Computed values

Calculations on Ba6LiS6ScTe4 (No. 147) (temperature: 600, bands: hse06, carriers: electrons, doping: 19) with AMSET without the carriers' screening of phonons (r2SCAN's bands fitted to HSE06's, with spin-orbit coupling) yield a Seebeck coefficient calculated with AMSET at 600 K and an electron concentration of 10¹⁹ cm⁻³ of -429 μV/K, an AMSET power factor at 600 K and optimal electron doping of 34.3 μW/(cm K²), a (S²σ)_max along the best-performing axis (n-type, T = 600 K, AMSET) of 103.0 μW/(cm K²), an n-type power factor anisotropy at 600 K (AMSET, best-axis peak over worst-axis value at the same doping) of 1000 and a maximum n-type thermoelectric figure of merit at 600 K for an assumed κ_L of 1.28.
With AMSET without the carriers' screening of phonons (r2SCAN's bands fitted to HSE06's, with spin-orbit coupling), we obtain for YScTe3Se (P-1) (temperature: 600, bands: hse06, carriers: electrons, doping: 19) a Seebeck coefficient calculated with AMSET at 600 K and an electron concentration of 10¹⁹ cm⁻³ of -468 μV/K, an AMSET power factor at 600 K and optimal electron doping of 27.3 μW/(cm K²), a (S²σ)_max along the best-performing axis (n-type, T = 600 K, AMSET) of 80.2 μW/(cm K²), an n-type power factor anisotropy at 600 K (AMSET, best-axis peak over worst-axis value at the same doping) of 172.5 and a maximum n-type thermoelectric figure of merit at 600 K for an assumed κ_L of 1.05.
With AMSET without the carriers' screening of phonons (r2SCAN's bands fitted to HSE06's, with spin-orbit coupling), we obtain for CaPb4Se5 (I4/m) (temperature: 600, bands: hse06, carriers: electrons, doping: 19) a Seebeck coefficient calculated with AMSET at 600 K and an electron concentration of 10¹⁹ cm⁻³ of -326 μV/K, an AMSET power factor at 600 K and optimal electron doping of 15.1 μW/(cm K²), a (S²σ)_max along the best-performing axis (n-type, T = 600 K, AMSET) of 24.3 μW/(cm K²), an n-type power factor anisotropy at 600 K (AMSET, best-axis peak over worst-axis value at the same doping) of 2.3 and a maximum n-type thermoelectric figure of merit at 600 K for an assumed κ_L of 0.62.
With AMSET, without screening, in r2SCAN with spin-orbit coupling, we obtain for RhIrS3 (R-3) (temperature: 600, carriers: electrons, doping: 19) a Seebeck coefficient calculated with AMSET at 600 K and an electron concentration of 10¹⁹ cm⁻³ of -617 μV/K.
With AMSET without the carriers' screening of phonons (r2SCAN's bands fitted to HSE06's, with spin-orbit coupling), we obtain for Cu4P10Sn (No. 160) (temperature: 600, bands: hse06, carriers: electrons, doping: 19) a Seebeck coefficient calculated with AMSET at 600 K and an electron concentration of 10¹⁹ cm⁻³ of -273 μV/K, an AMSET power factor at 600 K and optimal electron doping of 52.7 μW/(cm K²), a (S²σ)_max along the best-performing axis (n-type, T = 600 K, AMSET) of 66.7 μW/(cm K²), an n-type power factor anisotropy at 600 K (AMSET, best-axis peak over worst-axis value at the same doping) of 2.5 and a maximum n-type thermoelectric figure of merit at 600 K for an assumed κ_L of 1.07.
With AMSET without the carriers' screening of phonons (r2SCAN's bands fitted to HSE06's, with spin-orbit coupling), we obtain for BaCaSn (No. 62) (temperature: 600, bands: hse06, carriers: electrons, doping: 19) a Seebeck coefficient calculated with AMSET at 600 K and an electron concentration of 10¹⁹ cm⁻³ of -259 μV/K, an AMSET power factor at 600 K and optimal electron doping of 6.7 μW/(cm K²), a (S²σ)_max along the best-performing axis (n-type, T = 600 K, AMSET) of 13.5 μW/(cm K²), an n-type power factor anisotropy at 600 K (AMSET, best-axis peak over worst-axis value at the same doping) of 5.0 and a maximum n-type thermoelectric figure of merit at 600 K for an assumed κ_L of 0.33.
Calculations on GePbSn2Te4 (No. 6) with AMSET without the carriers' screening of phonons (r2SCAN's bands fitted to HSE06's, with spin-orbit coupling) yield a Seebeck coefficient calculated with AMSET at 600 K and an electron concentration of 10¹⁹ cm⁻³ of -296 μV/K, an electron POP scattering rate at 600 K (undoped crystal) of 68.5 per ps and a fraction of electron scattering due to polar phonons in the pure crystal at 600 K of 77 %.
Calculations on Th3As4 (I-43d) (temperature: 600, bands: hse06, carriers: electrons, doping: 19) with AMSET without the carriers' screening of phonons (r2SCAN's bands fitted to HSE06's, with spin-orbit coupling) yield a Seebeck coefficient calculated with AMSET at 600 K and an electron concentration of 10¹⁹ cm⁻³ of -288 μV/K, an AMSET power factor at 600 K and optimal electron doping of 20.1 μW/(cm K²), a (S²σ)_max along the best-performing axis (n-type, T = 600 K, AMSET) of 20.1 μW/(cm K²), an n-type power factor anisotropy at 600 K (AMSET, best-axis peak over worst-axis value at the same doping) of 1.0 and a maximum n-type thermoelectric figure of merit at 600 K for an assumed κ_L of 0.74.
Calculations on SiTe3Tl2 (No. 14) (temperature: 600, bands: hse06, carriers: electrons, doping: 19) with AMSET without the carriers' screening of phonons (r2SCAN's bands fitted to HSE06's, with spin-orbit coupling) yield a Seebeck coefficient calculated with AMSET at 600 K and an electron concentration of 10¹⁹ cm⁻³ of -378 μV/K, an AMSET power factor at 600 K and optimal electron doping of 7.2 μW/(cm K²), a (S²σ)_max along the best-performing axis (n-type, T = 600 K, AMSET) of 8.4 μW/(cm K²), an n-type power factor anisotropy at 600 K (AMSET, best-axis peak over worst-axis value at the same doping) of 1.4 and a maximum n-type thermoelectric figure of merit at 600 K for an assumed κ_L of 0.35.
With AMSET without the carriers' screening of phonons (r2SCAN's bands fitted to HSE06's, with spin-orbit coupling), we obtain for PbPtSe3 (No. 148) a Seebeck coefficient calculated with AMSET at 600 K and an electron concentration of 10¹⁹ cm⁻³ of -474 μV/K and an electron POP scattering rate at 600 K (undoped crystal) of 34.2 per ps.
Calculations on Ba4PtP2 (I-42d) (temperature: 600, bands: hse06, carriers: electrons, doping: 19) with AMSET without the carriers' screening of phonons (r2SCAN's bands fitted to HSE06's, with spin-orbit coupling) yield a Seebeck coefficient calculated with AMSET at 600 K and an electron concentration of 10¹⁹ cm⁻³ of -376 μV/K, an AMSET power factor at 600 K and optimal electron doping of 9.9 μW/(cm K²), a (S²σ)_max along the best-performing axis (n-type, T = 600 K, AMSET) of 25.6 μW/(cm K²), an n-type power factor anisotropy at 600 K (AMSET, best-axis peak over worst-axis value at the same doping) of 12.5 and a maximum n-type thermoelectric figure of merit at 600 K for an assumed κ_L of 0.44.
With AMSET without the carriers' screening of phonons (r2SCAN's bands fitted to HSE06's, with spin-orbit coupling), we obtain for CaPbSnSe3 (P3m1) (temperature: 600, bands: hse06, carriers: electrons, doping: 19) a Seebeck coefficient calculated with AMSET at 600 K and an electron concentration of 10¹⁹ cm⁻³ of -204 μV/K, an AMSET power factor at 600 K and optimal electron doping of 8.0 μW/(cm K²), a (S²σ)_max along the best-performing axis (n-type, T = 600 K, AMSET) of 8.8 μW/(cm K²), an n-type power factor anisotropy at 600 K (AMSET, best-axis peak over worst-axis value at the same doping) of 1.1 and a maximum n-type thermoelectric figure of merit at 600 K for an assumed κ_L of 0.23.
Calculations on PbCu2O2 (C2/c) (temperature: 600, bands: hse06, carriers: electrons, doping: 19) with AMSET without the carriers' screening of phonons (r2SCAN's bands fitted to HSE06's, with spin-orbit coupling) yield a Seebeck coefficient calculated with AMSET at 600 K and an electron concentration of 10¹⁹ cm⁻³ of -286 μV/K, an AMSET power factor at 600 K and optimal electron doping of 3.8 μW/(cm K²), a (S²σ)_max along the best-performing axis (n-type, T = 600 K, AMSET) of 5.3 μW/(cm K²), an n-type power factor anisotropy at 600 K (AMSET, best-axis peak over worst-axis value at the same doping) of 2.2 and a maximum n-type thermoelectric figure of merit at 600 K for an assumed κ_L of 0.19.
Calculations on BaCdSb2Zn (No. 62) (temperature: 600, bands: hse06, carriers: electrons, doping: 19) with AMSET without the carriers' screening of phonons (r2SCAN's bands fitted to HSE06's, with spin-orbit coupling) yield a Seebeck coefficient calculated with AMSET at 600 K and an electron concentration of 10¹⁹ cm⁻³ of -327 μV/K.
Calculations on In2KSe4Tl (No. 97) (temperature: 600, bands: hse06, carriers: electrons, doping: 19) with AMSET without the carriers' screening of phonons (r2SCAN's bands fitted to HSE06's, with spin-orbit coupling) yield a Seebeck coefficient calculated with AMSET at 600 K and an electron concentration of 10¹⁹ cm⁻³ of -407 μV/K, an AMSET power factor at 600 K and optimal electron doping of 11.2 μW/(cm K²), a (S²σ)_max along the best-performing axis (n-type, T = 600 K, AMSET) of 17.4 μW/(cm K²), an n-type power factor anisotropy at 600 K (AMSET, best-axis peak over worst-axis value at the same doping) of 2.2 and a maximum n-type thermoelectric figure of merit at 600 K for an assumed κ_L of 0.42.
Calculations on ordered In0.5Ga0.5Te (No. 8) with AMSET without the carriers' screening of phonons (r2SCAN's bands fitted to HSE06's, with spin-orbit coupling) yield a Seebeck coefficient calculated with AMSET at 600 K and an electron concentration of 10¹⁹ cm⁻³ of -346 μV/K, an electron POP scattering rate at 600 K (undoped crystal) of 60.8 per ps, a fraction of electron scattering due to polar phonons in the pure crystal at 600 K of 79 % and an AMSET n-type conductivity at 600 K for n = 10¹⁹ cm⁻³ of 104 S/cm.